{"compound": "Ti4Al3", "system": "(0001)-oriented film, about 11 Å thick", "method": "PBEsol", "E_vac − EF [eV]": 4.4}
{"compound": "monoclinic Ge9C", "space_group": "No. 8", "system": "(010) surface, 3.9 Å film", "method": "PBEsol", "E_vac − EF [eV]": 4.5}